DFT results

orthorhombic Ga2Hf2N in Pmmn by r2SCAN → volume per atom 15.4 Å3/atom
orthorhombic NbO3Sc in Cmc21 by r2SCAN → volume per atom 11.8 Å3/atom
monoclinic AlInO5Sn in P2/m by r²SCAN+rVV10 → volume per atom 12.3 Å3/atom
monoclinic As3CuGe2 in Cc by r2SCAN → volume per atom 22.0 Å3/atom